formula & space group & system & theory & remark & result \\
\hline
β-bismuth(I) iodide & - & Te at the I position (Te_I) (site 1 of 2), 1/12 substitution & PBE+D3(BJ) & doubtful & substitution energy 1.16 eV \\
vanadium(IV) sulfide & P-3m1 & free-standing 2D crystal, thickness 1 layer & DFT-r2SCAN & - & density of states within about 0.2 eV of the Fermi level 0.745 states/eV per atom \\
α-gallium(III) fluoride & - & (10-10) face, 4.3 Å slab & DFT-PBEsol & - & surface energy 0.46 J/m2 \\
Si2CGe & P3m1 & (11-20) surface, 3.5 Å film & PET-OMAD-S (machine-learned potential) & - & surface energy 0.60 J/m2 \\
indium(II) telluride & C2/m & (110) face, 16.6 Å slab & DFT-HSE06 & - & electron affinity 4.90 eV \\
KLaAl8 & C2/m & (010) face, 6.6 Å slab & PET-OMat-S (machine-learned potential) & - & surface energy 0.76 J/m2 \\
ordered K0.5Li0.5NbO3 & C2 & Ti at the Nb position (Ti_Nb) (site 1 of 2), 1/6 substitution & PET-OMat-S+D3(BJ) (machine-learned potential) & - & substitution energy 0.13 eV \\
CoNiCu & C2/m & (100) surface, 6.1 Å film & DFT-PBEsol & - & surface energy 2.63 J/m2 \\